complex of hydrogen with silicon-site sulfur close to where Si3N4 meets (001)-oriented Si, 3.3 angstroms inside the silicon from interface 1 by HSE06 (remark: one site in one model; this method missed its lab check) -> A_iso(29Si) of the atom with the highest spin population, q = 0 -319.4 MHz
interstitial hydrogen near the interface between SiO2 and Si(111), on the a-SiO2 side, 0.8 Å from interface 2, bonds: 1 O at charge +1, 1 Si at charge -1 by HSE06 (remark: one site in one model; its rebonding leaves an atom further out short of a bond; this method missed its lab check) -> A_iso(29Si) of the atom with the highest spin population, q = 0 -231.4 MHz